formula & symmetry & functional & remark & net magnetic moment [μB per atom] \\
\hline
YNiGa$_{4}$ & Cmcm & r2SCAN meta-GGA & - & 0.00 \\
Sc2RhSn6 & Cmmm & r2SCAN meta-GGA & - & 0.00 \\
AgAs2 & C2/c & r2SCAN meta-GGA & - & 0.00 \\
Co2Te3O8 & C2/c & r2SCAN+U & - & 0.00 \\
AgBiTe2 & R-3m & r2SCANh & - & 0.00 \\
AlTeI & Pnnm & r2SCAN+rVV10 & - & 0.00 \\
VCr & Pm-3m & r2SCAN meta-GGA & - & 0.35 \\
wurtzite AlN & - & DFT (PBEsol) & - & 0.00 \\
Cu4TiS4 & I-42m & HSE06 hybrid DFT & - & 0.00 \\
Ca$_{3}$Ga$_{2}$Sn$_{3}$O$_{12}$ & I4$_{1}$/acd & r2SCAN meta-GGA & - & 0.00 \\
Ti$_{2}$NiRhSb$_{2}$ & R3m & r2SCAN+rVV10 & the magnetic order is undecided & 0.00 \\
SbTeSe & C2/m & optB86b-vdW & - & 0.00 \\